Compound	System	Method	Remark	Impurity segregation energy at its preferred segregation site, relative to its preferred site in bulk molybdenum (negative if bound) [eV]
Ta at the Σ11(113)[1-10] STGB in bcc Mo	boundary loaded with 1.01 solute atoms per nm²	r²SCAN	this method missed its lab check	-0.42